We ran HSE06 on r2SCAN geometries on interstitial F at the 30° Shockley partial in Si (space group Fd-3m) (Burgers vector 1/6⟨112⟩, line along ⟨110⟩, glide plane (111), core structure: glide set, with its core atoms paired along the line, one defect per 15.4 Å of line) (remark: the same calculation in r2SCAN missed its lab check) and found that its E$_{b}$ to the dislocation (E$_{b}$ > 0 attractive), E$_{F}$ − E$_{VBM}$ = 0.16 eV is 0.77 eV and its E$_{b}$ to the dislocation (E$_{b}$ > 0 attractive), E$_{F}$ − E$_{VBM}$ = 1.11 eV is 1.28 eV.
We ran transition-state theory on ωB97M-V//r2SCAN+rVV10 on the reaction [C6H13S]* + HfCp(NMe2)3 → NMe2* + [C6H13S]Hf(C5H5)(NMe2)2 (HfCp(NMe2)3 = (cyclopentadienyl)tris(dimethylamido)hafnium) at a full inhibitor layer of hexanethiol (bound by HexSH + OH* → C6H13S* + H2O; 4.2 per nm²) on a-HfO$_{2}$ (6.7 OH/nm²) (1.19 nm² cell, gas at 10 Pa) (remark: not checked against measurements; a higher saddle may lie on the way; from a constrained structure, not a true saddle; in the adsorbed product the ligand only bridges to the surface; one patch of a glass that a learned potential made; other bonds change too; with estimated vibrations) and found that its log k$_{b}$ (base 10, backward reaction, s⁻¹) at 250 °C is 10.7.
When slip by 1/2[1$\bar{1}$0] on the (111) plane in GaP (gallium monophosphide) (space group F$\bar{4}$3m, #216) (in the shuffle set, with 2×10²⁰ free holes per cm³) is calculated with LDA on r2SCAN geometries (remark: not checked against measurements), the γ$_{usf}$ with in-plane atomic positions held fixed and relaxation along the plane normal is 1430 mJ/m².
We ran a mean-field microkinetic model on RPBE//rev-vdW-DF2 (worse than guessing on published processes) on thermal ALD of RhSi on Si-terminated MnP-type RhSi(011) (axes b < a < c) from Rh(CH2CHCH2)3, then SiH3N(CH3)2 (doses: 10 Pa for 2 s then 100 Pa for 10 s, with 5 s purges) (remark: this model missed its lab check; growth from the precursor alone may be false; the precursor already loosens a ligand as it lands; the model has no sink for the precursor's carbon, so any that stays limits growth; no sign that the precursor is stable) and found that its maximum ALD window temperature in a 50–400 °C scan is 300 °C.
We ran r2SCAN ΔSCF on r2SCAN+rVV10 geometries on a Si atom (bonded to 3 C and Cl) of intact adsorbed SiMe3Cl on clean c-TaN(100) with a distorted structure (coverage 0.65 per nm²) (remark: its lab check passed, but had no case like this; the thin slab distorts; the surface is metastable, as it has a lower form; the slab is probably too thin, so it may be 0.4 eV off; at best metastable, as a reacted form is lower; the hole is probably overscreened in this small cell) and found that its Si 2p3/2 core-level binding energy (CLBE, Fermi-level reference, aligned to one measured peak) is 102.52 eV.
When the reaction SiH4* + Cl* → SiH3* + HCl* on Si-terminated PtSi(011) (axes b < a < c) is calculated with harmonic transition-state theory on RPBE//rev-vdW-DF2 (remark: a lower path, on which other bonds change too, may exist), the log10 of the site-normalized forward rate constant in s⁻¹ at unit coverages, 200 °C is -3.5, the log10 of the site-normalized forward rate constant in s⁻¹ at unit coverages, 300 °C is -0.9, the log10 of the site-normalized forward rate constant in s⁻¹ at unit coverages, 400 °C is 1.0 and the log10 of the reverse rate coefficient in s⁻¹ per surface site at 300 °C, for unit coverages of the reacting species is 4.4.
When the reaction BuSH → SBu* + H* (by S-H scission, opening one of the surface's Si-N bonds; BuSH = butanethiol) on amorphous Si$_{2}$N$_{2}$O (1.7 NH$_{2}$/nm², 3.4 OH/nm², 3.4 NH/nm²) (1.18 nm² cell, gas at 10 Pa) is calculated with transition-state theory on HSE06-D3(BJ)//r2SCAN+rVV10 (remark: r2SCAN+rVV10 missed its lab check on sticking probabilities; its edge-sharing tetrahedra may be unusually reactive; one patch of a glass that a learned potential made; the slab has a lower form; with estimated vibrations), the log10 k$_{fwd}$ (k$_{fwd}$ in s⁻¹, adsorbed reactant) at 250 °C is -3.6.
When Pb-doped m-Hf$_{0.5}$Zr$_{0.5}$O$_{2}$ (P21/c), 9.38 cat% Pb, with 4.69% compensating O vacancies (stress-free, one quasi-random Zr15Hf14Pb3O61 cell) is calculated with r2SCAN (remark: not checked against measurements), the direction-averaged optical permittivity is 4.84.
When a Zn atom (bonded to 4 O at 1.85 to 2.03 Å) in low-density amorphous InGaZnO$_{4}$ (4.75 g/cm³) (defect-free, quenched sample 7) is calculated with r2SCAN (remark: such values missed their lab check; a learned potential made the glass), the ⁶⁷Zn NQCC (C_Q) is -28.5 MHz and the quadrupole asymmetry parameter η is 0.58.
When the intermediate in the aqueous cleavage of the Si-O bond of Si(OSiH3)2(CH3)-OSiH3 (a cluster model of a low-k organosilicate) by OH⁻ (3 further explicit waters, etchant at 1 mol/L, associative path; at this point: adduct) is calculated with B3LYP-D4/C-PCM, the d(Si–O) for the bond to the leaving group is 1.835 Å.
When the C self-interstitial (C$_{\mathrm{i}}$) in 3C-carborundum (in its lowest form at each charge) is calculated with r2SCAN (remark: not checked against measurements), the relaxation volume ΔV$_{rel}$ of the +2 charge state, Fermi energy at the valence band edge is 11.5 Å3, the defect relaxation volume in charge state +2 at E$_{F}$ = E$_{CBM}$ is 10.6 Å3, the min. slope of formation energy vs. (001) biaxial tensile strain across orientational variants of the defect, q = +2, E$_{F}$ = VBM is -257 meV/%, the max. slope of formation energy vs. (001) biaxial tensile strain across orientational variants of the defect, q = +2, E$_{F}$ = VBM is -144 meV/%, the rate of change of the formation energy with uniaxial-stress tensile strain along [110], q = +2, Fermi energy at the valence band edge, lowest value over orientations is -136 meV/% and the max. dE_f/dε over orientations (uniaxial stress ∥ [110], tensile ε > 0, q = +2, E$_{F}$ = E$_{VBM}$) is -77 meV/%.
We ran RPBE-D3//r2SCAN+rVV10 on Ti(OtBu)4 adsorbed on α-cristobalite SiO2(101) with 4.9 single silanols per nm² (coverage 0.61 per nm², intact) (remark: the same calculation in r2SCAN+rVV10 missed its lab check) and found that its E$_{slab}$+ads − E$_{slab}$ − E$_{ads}$,free is -1.27 eV.